Formula, Symmetry, expt., Functional, Result
antifluorite Na2Te, -, "density 2.9 g/cm³, cohesive energy 2.52 eV per atom (heats of formation)", r²SCAN+rVV10, density 3.05 g/cc; cohesive energy of the solid 2.70 eV atom⁻¹
Be4AgLi, F-43m, -, r²SCAN+rVV10, density 4.17 g/cc; E_hull (compound itself excluded from the hull) 6 meV/atom; cohesive energy of the solid 3.43 eV atom⁻¹; DOS at the Fermi level 0.16 per eV per atom
IrMg2H3, Cmmm, -, r²SCAN, density 6.07 g/cc; cohesive energy of the solid 3.32 eV atom⁻¹; DOS at the Fermi level 0.139 per eV per atom
Rb2NaYI6, Fm-3m, -, r²SCAN+rVV10, density 3.95 g/cc; E_hull (compound itself excluded from the hull) 44 meV/atom; cohesive energy of the solid 3.19 eV atom⁻¹
NiW3P4, R3m, -, r²SCAN, density 10.84 g/cc; E_hull (compound itself excluded from the hull) 141 meV/atom; cohesive energy of the solid 5.59 eV atom⁻¹; DOS at the Fermi level 0.29 per eV per atom
Nb2RhAg3S6, R-3m, -, r²SCAN, density 5.80 g/cc; E_hull (compound itself excluded from the hull) 12 meV/atom; cohesive energy of the solid 4.49 eV atom⁻¹
PbBi2MgTe5, P3m1, -, r²SCAN, density 7.00 g/cc; E_hull (compound itself excluded from the hull) 23 meV/atom; cohesive energy of the solid 2.75 eV atom⁻¹
AuCN, R3m, "AuCN (hexagonal, P6mm): density 7.14 g/cm³", r²SCAN+D4, density 6.69 g/cc
Mn2O3, R-3, "Mn2O3 (bixbyite, Tl2O3 type, Ia-3): density 5.032 g/cm³ (298 K, X-ray density); Mn2O3 (phase not stated): cohesive energy 4.76 eV per atom", r²SCAN, density 5.23 g/cc; E_hull (compound itself excluded from the hull) 6 meV/atom; cohesive energy of the solid 5.06 eV atom⁻¹
Ru2CeP2, I4/mmm, -, r²SCAN, density 8.31 g/cc; cohesive energy of the solid 5.78 eV atom⁻¹; DOS at the Fermi level 0.608 per eV per atom
OsRuSi2, Fm-3m, -, PBEsol, density 11.56 g/cc; DOS at the Fermi level 0.14 per eV per atom
Rb2SeCl6, Fm-3m, density 3.07 g/cm³ (cubic I1_1), r²SCAN+rVV10, density 3.15 g/cc; E_hull (compound itself excluded from the hull) -103 meV/atom; cohesive energy of the solid 2.77 eV atom⁻¹
AlBrCl, C2/m, -, r²SCAN+rVV10, density 2.71 g/cc; E_hull (compound itself excluded from the hull) 97 meV/atom; cohesive energy of the solid 3.46 eV atom⁻¹
Bi2Rb2O5, Pbam, -, r²SCAN, density 6.66 g/cc; E_hull (compound itself excluded from the hull) 65 meV/atom; cohesive energy of the solid 3.54 eV atom⁻¹; DOS at the Fermi level 0.17 per eV per atom
Hg3SO4, P2/c, -, r²SCAN+rVV10, density 7.85 g/cc; E_hull (compound itself excluded from the hull) 44 meV/atom; cohesive energy of the solid 2.99 eV atom⁻¹
SrTl3Cl5, Cm, -, r²SCAN+rVV10, density 5.61 g/cc; cohesive energy of the solid 3.47 eV atom⁻¹
Nb2Se3, P21/m, "density 7.012 g/cm³ (Mo2S3 type, X-ray density, X-ray diffraction)", r²SCAN, density 6.80 g/cc; E_hull (compound itself excluded from the hull) 38 meV/atom; cohesive energy of the solid 5.09 eV atom⁻¹; DOS at the Fermi level 0.40 per eV per atom
HfGeTe3Se, P21/m, -, r²SCAN, density 6.28 g/cc; E_hull (compound itself excluded from the hull) 40 meV/atom; cohesive energy of the solid 3.89 eV atom⁻¹
Al2W9Si, P-3c1, -, r²SCAN, density 15.84 g/cc; E_hull (compound itself excluded from the hull) 15 meV/atom; cohesive energy of the solid 7.04 eV atom⁻¹; DOS at the Fermi level 0.44 per eV per atom
Rb2Ge2O5, Cc, -, r²SCAN+rVV10, density 3.96 g/cc; E_hull (compound itself excluded from the hull) 24 meV/atom; cohesive energy of the solid 4.61 eV atom⁻¹
AcNaSb2Te, P4/nmm, -, r²SCAN+rVV10, density 6.81 g/cc; E_hull (compound itself excluded from the hull) 29 meV/atom; cohesive energy of the solid 3.67 eV atom⁻¹; DOS at the Fermi level 0.33 per eV per atom
ordered BiBr0.25Cl0.75, Cm, -, r²SCAN+D4, density 6.44 g/cc; E_hull (compound itself excluded from the hull) 27 meV/atom
SnPdS, Pca21, -, r²SCAN+rVV10, density 7.36 g/cc; E_hull (compound itself excluded from the hull) -32 meV/atom; cohesive energy of the solid 4.23 eV atom⁻¹
InLiP2Se6, P-31c, -, r²SCAN+rVV10, density 4.55 g/cc; E_hull (compound itself excluded from the hull) -30 meV/atom; cohesive energy of the solid 3.29 eV atom⁻¹
SnPd2Dy, Fm-3m, -, r²SCAN, density 10.71 g/cc; E_hull (compound itself excluded from the hull) 17 meV/atom; DOS at the Fermi level 0.47 per eV per atom
Al4MgB, P6/mmm, -, r²SCAN, density 2.42 g/cc; E_hull (compound itself excluded from the hull) 247 meV/atom; cohesive energy of the solid 3.51 eV atom⁻¹; DOS at the Fermi level 0.36 per eV per atom
AcBO3, R3m, -, r²SCAN, density 7.16 g/cc; cohesive energy of the solid 6.95 eV atom⁻¹
V2PdO6, P-1, -, r²SCAN, density 4.90 g/cc; E_hull (compound itself excluded from the hull) 16 meV/atom; cohesive energy of the solid 5.43 eV atom⁻¹
rock salt ThAs, -, -, r²SCAN+rVV10, density 9.48 g/cc; E_hull (compound itself excluded from the hull) -220 meV/atom; cohesive energy of the solid 6.31 eV atom⁻¹; DOS at the Fermi level 0.64 per eV per atom
CaBr2, P-31m, "CaBr2 (Pnnm): cohesive energy 257.3 kcal/mol, or 3.719 eV per atom (experimental atomization energy per formula unit); CaBr2 (rhombic, Pnnm): density 3.38 g/cm³", r²SCAN+rVV10, density 3.47 g/cc; cohesive energy of the solid 4.01 eV atom⁻¹
As2O3, Pc, "As2O3 (amorphous): density 3.79 g/cm³; As2O3 (arsenolite, Fd-3m): cohesive energy 4.1007 eV per atom (0 K)", r²SCAN+rVV10, density 4.08 g/cc; E_hull (compound itself excluded from the hull) 13 meV/atom; cohesive energy of the solid 4.22 eV atom⁻¹
NiTe, R-3m, "NiTe (NiAs type, P63/mmc): density 8.37 g/cm³ (X-ray density, X-ray powder diffraction); NiTe (P63/mmc): cohesive energy 660 kJ/mol (heats of formation)", r²SCAN+rVV10, density 7.37 g/cc; E_hull (compound itself excluded from the hull) 26 meV/atom; cohesive energy of the solid 3.89 eV atom⁻¹; DOS at the Fermi level 0.68 per eV per atom